First-principles data

| formula | symmetry | case | functional | remark | total hafnium spin population [electrons] | total lanthanum spin population [electrons] | total oxygen spin population [electrons] | total yttrium spin population [electrons] |
|---|---|---|---|---|---|---|---|---|
| HfO2 | Pca21 | La on Hf's site next to Y on Hf's site, charge -1, spin 1/2, about C1 symmetry | DD-PBE0 on HSE06 geometries | this charge is never the stable one; the electron may be partly the host's own | -0.01 | 0.04 | 0.98 | -0.01 |